crystal  space group  theory  remark  mixing enthalpy with respect to Amm2 CaLaCoCu and Amm2 LiLaCoCu [meV per atom]
monoclinic LiCa₂La₃Co₃Cu₃  C2  LDA  doubtful: it includes the strain energy of another functional's geometry  13.21